crystal & symmetry & case & method & result \\
\hline
chalcopyrite NaPN$_2$ & I$\bar{4}$2d, tetragonal & - & DFT (r2SCAN) & phononic thermal conductivity κ$_{ph}$ parallel to the crystallographic a axis at 300 K from the BTE at the r2SCAN level 18.50 W/(m·K); κ$_{ph}$(300 K) parallel to b from the Peierls–Boltzmann equation at the r²SCAN level 18.50 W/(m·K); lattice thermal conductivity along [001] at 300 K obtained by solving the BTE with r2SCAN force constants 16.85 W/(m·K); cutoff MFP giving half of the total lattice thermal conductivity at 300 K by the BTE with the r2SCAN meta-GGA 71.2 nm; isotropic average of the lattice thermal conductivity tensor at 300 K without isotopic disorder (phonon Boltzmann equation, r2SCAN meta-GGA) 17.96 W/(m·K); four-phonon (4ph) share of scattering among the phonons responsible for heat transport at 300 K from the Peierls–Boltzmann equation in r2SCAN 7.2 % \\
RbCO & I4/mmm, tetragonal & - & DFT (r2SCAN) & electronic dielectric constant 2.67; min ω$_{opt}$(Γ) 35 cm^-1; highest Γ-point phonon frequency including LO–TO splitting 2270 cm^-1; frequency of the softest polar mode 133 cm^-1; static birefringence Δn(0) 0.444 \\
Al2GeO5 & Pnnm & - & hybrid DFT (HSE06) & average volume per atom 11.3 Å^3/atom \\
KAu$_3$In$_4$ & P4/mmm, tetragonal & - & DFT (r2SCAN) & modulus of rigidity (G) 14 GPa; elastic modulus (E) 39 GPa \\
Ce$_7$O$_{12}$ & R$\bar{3}$, rhombohedral & - & r²SCAN+rVV10 & largest site-resolved magnetic moment 0.57 μ_B; magnetic polarization J 0.16 T; absolute value of the spin polarization at E$_F$ 100 %; ferromagnetic stabilization energy relative to the lowest competing magnetic order 5 meV per magnetic atom \\
AgZn2InS4 & I-4 & temperature: 300 & DFT (r2SCAN) & phonon thermal conductivity κ$_{ph}$ in the direction where it is highest, from the Boltzmann equation with r2SCAN at 300 K 4.22 W/(m·K); isotropic average of the lattice thermal conductivity tensor at 300 K without isotopic disorder (phonon Boltzmann equation, r2SCAN meta-GGA) 3.95 W/(m·K); four-phonon (4ph) share of scattering among the phonons responsible for heat transport at 300 K from the Peierls–Boltzmann equation in r2SCAN 27.1 %; cutoff MFP giving half of the total lattice thermal conductivity at 300 K by the BTE with the r2SCAN meta-GGA 89.1 nm; phononic thermal conductivity κ$_{ph}$ parallel to the crystallographic a axis at 300 K from the BTE at the r2SCAN level 4.22 W/(m·K); κ$_{ph}$(300 K) parallel to b from the Peierls–Boltzmann equation at the r²SCAN level 4.22 W/(m·K) \\
Nd$_2$NiMnO$_6$ & P2$_1$/c, monoclinic & - & r²SCAN+U, Reuss's bound at 300 K & r2SCAN+U Reuss bulk modulus B$_R$ at 300 K 167.7 GPa \\
Ge$_2$Sb$_2$S$_5$ & P$\bar{3}$m1, trigonal & - & r²SCAN+rVV10 & formation enthalpy -0.18 eV/atom \\
orthorhombic YP$_5$O$_{14}$ & - & - & DFT (r2SCAN) & r2SCAN electronic dielectric constant 2.61 \\
NaSrZn$_3$Si & Fmmm, orthorhombic & - & r²SCAN, with independent particles & 248 nm k value of the film 1.86; refractive index n of the film at 248 nm 1.15 \\
Cs2HgSe2 & I4/mmm & - & hybrid DFT (HSE06) & phonon thermal conductivity along a at 300 K from the BTE with HSE06 force constants 0.67 W/(m·K); BTE-calculated LTC along the b axis at 300 K using HSE06 0.67 W/(m·K); κ$_L$ along c at 300 K (HSE06, phonon BTE) 0.61 W/(m·K); mean free path above which phonons carry half of the heat at 300 K (Boltzmann transport, HSE06) 11.0 nm; average isotopically pure lattice thermal conductivity at 300 K (BTE, HSE06) 0.65 W/(m·K); four-phonon scattering fraction for heat-carrying phonons at 300 K (BTE, HSE06) 25.5 % \\
Li$_3$Sr$_3$Ag & Imm2, orthorhombic & - & DFT (r2SCAN) & magnetic moment per atom 0.00 μB/atom \\